Calculated properties

A Ge antisite on the Cu site in AgCuGeSe3 (Cc) was studied in r²SCAN with HSE06 band edges (remark: further charges may be stable), where its (+/0) defect level above the top of the valence band equals 0.44 eV and its (+/0) defect level below the bottom of the conduction band equals 0.01 eV.
Within DFT-r2SCAN, the N self-interstitial neighboring substitutional S on the N site in wurtzite aluminum nitride (P63mc) (remark: the host may rearrange around S_N–N_i(-2)) is found to have a (0/2-) defect level above the top of the valence band of 3.93 eV.
The N self-interstitial in SrSi7N10 (Pc) was studied in DFT-HSE06, where its (-/3-) defect level above the top of the valence band equals 3.62 eV and its (-/3-) defect level below the bottom of the conduction band equals 1.71 eV.
Within r²SCAN with HSE06 band edges, substitutional Al on the Si site in ordered ZnGe0.5Si0.5P2 (I-4) is found to have a (0/-) defect level above the top of the valence band of 0.04 eV and a (0/-) defect level below the bottom of the conduction band of 1.85 eV.
Within r²SCAN+rVV10 with HSE06 band edges, interstitial Cu in rock-salt RbH (Fm-3m) is found to have a (3+/2+) defect level above the top of the valence band of 0.11 eV, a (3+/2+) defect level below the bottom of the conduction band of 3.79 eV, a (2+/+) defect level above the top of the valence band of 0.37 eV, a (2+/+) defect level below the bottom of the conduction band of 3.54 eV, a (+/0) defect level above the top of the valence band of 3.79 eV and a (+/0) defect level below the bottom of the conduction band of 0.12 eV.
Interstitial H in Sc(TeO3)F (Pnna) was studied in DFT-HSE06, where its (+/0) defect level above the top of the valence band equals 3.34 eV, its (+/0) defect level below the bottom of the conduction band equals 1.25 eV, its (0/-) defect level above the top of the valence band equals 3.39 eV and its (0/-) defect level below the bottom of the conduction band equals 1.20 eV.
Substitutional N on the Se site in TlDySe2 (R-3m) was studied in DFT-HSE06 (remark: 4f levels left out), where its (0/-) defect level above the top of the valence band equals 0.00 eV and its (0/-) defect level below the bottom of the conduction band equals 1.70 eV.
H in an interstitial position in strontium indium sulfide (Fddd) was studied in DD-RSH-CAM, where its (+/-) defect level above the top of the valence band equals 2.74 eV and its (+/-) defect level below the bottom of the conduction band equals 1.09 eV.
Within DFT-HSE06, Y on Ge's site next to a vacancy of O in alpha-quartz GeO2 (P3121) (remark: a lower state of Y_Ge–v_O(+2) may be missing) is found to have a (2+/+) defect level above the top of the valence band of 0.93 eV and a (2+/+) defect level below the bottom of the conduction band of 4.54 eV.
Within PBE0, substitutional Ge on the Ga site neighboring substitutional Cl on the O site in β-gallium(III) oxide is found to have a (2+/0) defect level above the top of the valence band of 4.22 eV.
Within r²SCAN with HSE06 band edges, Br on S's site in RbPt2S3 (R-3m) is found to have a (+/0) defect level above the top of the valence band of 1.23 eV, a (+/0) defect level below the bottom of the conduction band of 0.94 eV, a (0/-) defect level above the top of the valence band of 1.86 eV and a (0/-) defect level below the bottom of the conduction band of 0.31 eV.
Sb on Se's site in Bi4(P2Se6)3 (P-1) (site 2i at 0.39 0.83 0.93) was studied in r²SCAN+rVV10 with HSE06 band edges (remark: further charges may be stable), where its (3+/+) defect level above the top of the valence band equals 0.54 eV, its (3+/+) defect level below the bottom of the conduction band equals 1.50 eV, its (+/-) defect level above the top of the valence band equals 0.99 eV and its (+/-) defect level below the bottom of the conduction band equals 1.05 eV.